First-principles data

RuZn$_2$Pd (Cmmm) | PET-MAD-S 1.6 (machine-learned potential) | Γ-point frequency of the computational cell's topmost phonon branch: 230.3 1/cm
In$_2$AlGaP$_2$Sb$_2$ (Cm), -2.4% biaxial strain parallel to (010) | PET-MAD-S 1.6 (machine-learned potential) | cell volume per atom: 26.3 Å³ per atom
RbCaAs (P4/nmm) | PBEsol | ΔH$_f$: -0.85 eV/atom
TaAs (I4$_1$md) | PET-OMAD-S (machine-learned potential) | K$_0$: 179 GPa
Sc$_2$AlN$_3$ (Pmmn) | PET-OMAD-S (machine-learned potential) | ΔH$_f$: -1.80 eV/atom
CsK$_3$Zn$_2$Se$_4$ (Cm) | r2SCAN+rVV10+SOC | theoretical VBM–CBM gap: 2.60 eV
zinc-blende BN, -1.5% axial strain along [111] at fixed cross-section | PET-OMat-S+D3(BJ) (machine-learned potential) | E$_{strained}$ − E$_{unstrained}$: 4.329 meV per atom | uniaxial stress (tension positive): -15.48 GPa
Zn2PdNi (P4/mmm) | r2SCAN | ΔH$_f$: -0.39 eV/atom